{"compound": "V2Pt3Zn", "space_group": "P4/mmm", "system": "+1.6% biaxial strain in the (110) plane", "method": "DFT (PBEsol)", "density of states within about 0.2 eV of the Fermi level [states/eV per atom]": 0.589, "energy relative to the unstrained cell [meV/atom]": 6.112, "mean in-plane stress, positive in tension [GPa]": 4.807}
{"compound": "V₄Ta₅", "space_group": "I4/mmm", "system": "cell parameters taken from V₄W₅", "method": "DFT (PBEsol)", "density of states within about 0.2 eV of the Fermi level [states/eV per atom]": 1.292}
{"compound": "Hf₅Se₄", "space_group": "I4/m", "system": "cell parameters taken from Ti₅Se₄", "method": "DFT (PBEsol)", "density of states within about 0.2 eV of the Fermi level [states/eV per atom]": 0.454}
{"compound": "Nb₃CrN₃", "space_group": "Immm", "method": "DFT-LDA", "density of states within about 0.2 eV of the Fermi level [states/eV per atom]": 0.457, "largest spin moment on one atom [μB]": 0.000}
{"compound": "NbCo2Sn", "space_group": "Fm-3m", "method": "DFT (PBEsol)", "density of states within about 0.2 eV of the Fermi level [states/eV per atom]": 1.236, "mean Fermi velocity [10⁵ m/s]": 1.638, "spin polarisation near the Fermi level [%]": -62.73, "largest spin moment on one atom [μB]": 0.798}
{"compound": "B19 VPt", "system": "uniaxial ε_[100] = +3.6%, ε⊥ = 0", "method": "DFT-LDA", "remark": "doubtful: the average over energy may be far from the value at the Fermi level itself, and can even change the other way", "density of states within about 0.2 eV of the Fermi level [states/eV per atom]": 0.993}
{"compound": "Ti2W2Co2NiPt", "space_group": "Cmmm", "system": "+1% biaxial strain in the (001) plane, other dimensions held", "method": "vdW-DF-cx", "density of states within about 0.2 eV of the Fermi level [states/eV per atom]": 0.978}
{"compound": "Mn2AlIn", "space_group": "P4/mmm", "method": "WC", "density of states within about 0.2 eV of the Fermi level [states/eV per atom]": 0.627, "mean Fermi velocity [10⁵ m/s]": 4.203, "spin polarisation near the Fermi level [%]": -37.86, "largest spin moment on one atom [μB]": 2.814}
{"compound": "Li₃BiSe₄", "space_group": "I4/mmm", "method": "DFT-LDA", "density of states within about 0.2 eV of the Fermi level [states/eV per atom]": 0.890}
{"compound": "Zr₃O", "space_group": "R3̄c", "system": "+1.5% strain applied along the [112̄0] axis", "method": "SCAN+rVV10", "density of states within about 0.2 eV of the Fermi level [states/eV per atom]": 0.403}
{"compound": "Ni₂CuAl₃", "space_group": "P3m1", "system": "cell parameters taken from Ni₂AgAl₃", "method": "r2SCAN+rVV10", "density of states within about 0.2 eV of the Fermi level [states/eV per atom]": 0.455}
{"compound": "Hf₃Zr₃CoBi₂", "space_group": "P6̄2m", "system": "+1% isotropic strain within the (0001) plane", "method": "MGGAC", "density of states within about 0.2 eV of the Fermi level [states/eV per atom]": 0.606}